Simulation summary

[r2SCAN+rVV10 with HSE06 band edges] TiO2(100) (P42/mnm)/cubic C(110) junction: valence band step from C to TiO2 = -1.68 eV, conduction band step from C to TiO2 = -3.61 eV
[r2SCAN+rVV10 with HSE06 band edges] orthorhombic GeS(100)/orthorhombic Ba2ZnAs2(010) junction: valence band step from Ba2ZnAs2 to GeS = -0.734 eV, conduction band step from Ba2ZnAs2 to GeS = -0.161 eV
[r2SCAN+rVV10 with HSE06 band edges] F-43m InAs(110) on I41/amd HfSiO4(100): valence band step from HfSiO4 to InAs = 3.94 eV, conduction band step from HfSiO4 to InAs = -3.06 eV
[r2SCAN+rVV10 with HSE06 band edges] Fm-3m SrS(100) on Fm-3m CsF(100): valence band step from CsF to SrS = 4.45 eV, conduction band step from CsF to SrS = 0.517 eV
[r2SCAN+rVV10 with HSE06 band edges] I-42d ZnSnAs2(110) on P3221 SiO2(01-11): valence band step from SiO2 to ZnSnAs2 = 3.59 eV, conduction band step from SiO2 to ZnSnAs2 = -3.63 eV
[r2SCAN+rVV10 with HSE06 band edges] monoclinic HfSe3(10-1)/cubic CdS(110) junction: valence band step from CdS to HfSe3 = 1.36 eV, conduction band step from CdS to HfSe3 = 0.0765 eV
[r2SCAN+rVV10 with HSE06 band edges] hexagonal BN(0001)/orthorhombic GeS(100) junction: valence band step from GeS to BN = -1.57 eV, conduction band step from GeS to BN = 2.26 eV
[r2SCAN+rVV10 with HSE06 band edges] tetragonal MgSiAs2(001)/rhombohedral GeTe(11-20) junction: valence band step from GeTe to MgSiAs2 = -0.766 eV, conduction band step from GeTe to MgSiAs2 = 0.285 eV
[r2SCAN+rVV10 with HSE06 band edges] tetragonal BaCu2O2(100)/hexagonal MoSe2(0001) junction: valence band step from MoSe2 to BaCu2O2 = 0.318 eV, conduction band step from MoSe2 to BaCu2O2 = 1.50 eV
[r2SCAN+rVV10 with HSE06 band edges] trigonal Pr2O2S(01-11)/tetragonal BaTiO3(100) junction (remark: 4f levels left out): valence band step from BaTiO3 to Pr2O2S = 0.840 eV, conduction band step from BaTiO3 to Pr2O2S = 1.43 eV
[r2SCAN+rVV10 with HSE06 band edges] Fm-3m Tl2PtCl6(100) on P21/c Ag2SiS3(001): valence band step from Ag2SiS3 to Tl2PtCl6 = -1.19 eV, conduction band step from Ag2SiS3 to Tl2PtCl6 = -1.14 eV
[r2SCAN+rVV10 with HSE06 band edges] tetragonal SrTiN2(001)/cubic InP(100) junction: valence band step from InP to SrTiN2 = 0.930 eV, conduction band step from InP to SrTiN2 = 1.47 eV
[r2SCAN+rVV10 with HSE06 band edges] cubic Lu2O3(110)/cubic BaTe(100) junction: valence band step from BaTe to Lu2O3 = -2.34 eV, conduction band step from BaTe to Lu2O3 = 1.33 eV
[r2SCAN+rVV10 with HSE06 band edges] cubic YN(100)/cubic CdO(100) junction: valence band step from CdO to YN = 1.64 eV, conduction band step from CdO to YN = 1.82 eV
[r2SCAN+rVV10 with HSE06 band edges] cubic LuN(100)/cubic Ca3SnO(110) junction, lattice match 2: valence band step from Ca3SnO to LuN = -1.62 eV, conduction band step from Ca3SnO to LuN = -0.798 eV
[r2SCAN+rVV10 with HSE06 band edges] cubic CaSe(100)/cubic MgS(100) junction: valence band step from MgS to CaSe = 1.03 eV, conduction band step from MgS to CaSe = 0.0378 eV
[r2SCAN+rVV10 with HSE06 band edges] P21/c SrNb2O6(101) on P21/c Ag2SiS3(10-1): valence band step from Ag2SiS3 to SrNb2O6 = -2.81 eV, conduction band step from Ag2SiS3 to SrNb2O6 = -0.802 eV
[r2SCAN+rVV10 with HSE06 band edges] R3m MoS2(0001) on Imma Ca3GeO(110): valence band step from Ca3GeO to MoS2 = -0.995 eV, conduction band step from Ca3GeO to MoS2 = -0.194 eV
[r2SCAN+rVV10 with HSE06 band edges] cubic ZnTe(110)/cubic Y2Ti2O7(110) junction: valence band step from Y2Ti2O7 to ZnTe = 3.12 eV, conduction band step from Y2Ti2O7 to ZnTe = 0.656 eV
[r2SCAN+rVV10 with HSE06 band edges] orthorhombic CaNb2O6(100)/orthorhombic ZrO2(210) junction: valence band step from ZrO2 to CaNb2O6 = -0.314 eV, conduction band step from ZrO2 to CaNb2O6 = -0.530 eV
[r2SCAN+rVV10 with HSE06 band edges] cubic PbSe(111)/rhombohedral YOF(0001) junction: valence band step from YOF to PbSe = 3.53 eV, conduction band step from YOF to PbSe = -2.82 eV
[r2SCAN+rVV10 with HSE06 band edges] trigonal HfSe2(0001)/monoclinic Ta2O5(110) junction: valence band step from Ta2O5 to HfSe2 = 0.859 eV, conduction band step from Ta2O5 to HfSe2 = -2.83 eV
[r2SCAN+rVV10 with HSE06 band edges] hexagonal AgCoO2(10-10)/cubic VFeSb(110) junction: valence band step from VFeSb to AgCoO2 = -0.804 eV, conduction band step from VFeSb to AgCoO2 = 0.547 eV
[r2SCAN+rVV10 with HSE06 band edges] rhombohedral NaInS2(10-11)/InSe(0001) (P-6m2) junction: valence band step from InSe to NaInS2 = -0.383 eV, conduction band step from InSe to NaInS2 = 1.32 eV
[r2SCAN+rVV10 with HSE06 band edges] cubic ScAuSn(110)/tetragonal HfO2(100) junction: valence band step from HfO2 to ScAuSn = 4.23 eV, conduction band step from HfO2 to ScAuSn = -1.92 eV
[r2SCAN+rVV10 with HSE06 band edges] tetragonal InGaP2(100) [zincblende (110)]/cubic InP(100) junction, lattice match 2: valence band step from InP to InGaP2 = 0.163 eV, conduction band step from InP to InGaP2 = 0.562 eV
[r2SCAN+rVV10 with HSE06 band edges] cubic KI(110)/cubic BaSnO3(110) junction: valence band step from BaSnO3 to KI = 1.47 eV, conduction band step from BaSnO3 to KI = 3.60 eV
[r2SCAN+rVV10 with HSE06 band edges] cubic Ge(110)/triclinic Te3SeO8(001) junction: valence band step from Te3SeO8 to Ge = 2.94 eV, conduction band step from Te3SeO8 to Ge = -0.307 eV
[r2SCAN+rVV10 with HSE06 band edges] Fm-3m ScN(100) on R-3m CuInO2(01-12): valence band step from CuInO2 to ScN = 0.485 eV, conduction band step from CuInO2 to ScN = -0.278 eV
[r2SCAN+rVV10 with HSE06 band edges] P4/nmm CaHCl(001) on Fm-3m PbTe(100): valence band step from PbTe to CaHCl = -2.49 eV, conduction band step from PbTe to CaHCl = 2.05 eV
[r2SCAN+rVV10 with HSE06 band edges] monoclinic PbTi3O7(101)/rhombohedral NaYS2(0001) junction, lattice match 2: valence band step from NaYS2 to PbTi3O7 = -1.18 eV, conduction band step from NaYS2 to PbTi3O7 = -1.07 eV
[r2SCAN+rVV10 with HSE06 band edges] hexagonal MgTe(10-10)/monoclinic La2SiO5(100) junction: valence band step from La2SiO5 to MgTe = 2.67 eV, conduction band step from La2SiO5 to MgTe = -0.454 eV